DFT results

[HSE06 + transition-state theory with a kT/h prefactor] oxygen vacancy near the Al2O3/GaN(0001) interface, 2.7 Å into the amorphous Al2O3 from interface 1, the Ga face, (0001), of GaN against Al2O3, total charge 0, reaction: the O vacancy + H2 → 2 H on its cations (remark: one path at one site in one model; not checked against measurements): base-10 logarithm of the reverse rate constant (s⁻¹) including zero-point energy at 125 °C = -7.4, base-10 logarithm of the reverse rate constant (s⁻¹) including zero-point energy at 400 °C = 1.1
[HISS + transition-state theory with a kT/h prefactor] O vacancy in the vicinity of the a-In2O3/a-HfO2 interface, 0.5 Å into the amorphous In2O3 from interface 2, total charge +1, reaction: H in the O vacancy → the vacancy + H on a nearby anion (remark: one path at one site in one model; an end point may not be fully relaxed; may include a change elsewhere in the stack; the products have a lower arrangement; not checked against measurements): base-10 logarithm of the reverse rate constant (s⁻¹) including zero-point energy at 125 °C = 5.7, base-10 logarithm of the reverse rate constant (s⁻¹) including zero-point energy at 400 °C = 8.9
[r2SCAN + transition-state theory with a kT/h prefactor] regular Si-O bond near the a-HfO2/a-SiO2 interface, 1.3 Å into the amorphous SiO2 from interface 1, total charge 0, reaction: Si-O + H2 → Si-H + H-O (remark: one path at one site in one model; the products have a lower arrangement; not checked against measurements): base-10 logarithm of the reverse rate constant (s⁻¹) including zero-point energy at 125 °C = 2.8, base-10 logarithm of the reverse rate constant (s⁻¹) including zero-point energy at 400 °C = 7.2
[RPBE + transition-state theory with a kT/h prefactor] near-interface Si dangling-bond defect backed by one N and two C at nitrided SiO2 on 4H-SiC(11-20), 0.6 Å into the 4H-SiC from interface 1, total charge 0, reaction: Si-H → bare Si + H on a nearby anion (remark: one path at one site in one model; the products have a lower arrangement; the same calculation in HSE06 missed its lab check): base-10 logarithm of the reverse rate constant (s⁻¹) including zero-point energy at 125 °C = 7.4, base-10 logarithm of the reverse rate constant (s⁻¹) including zero-point energy at 400 °C = 9.9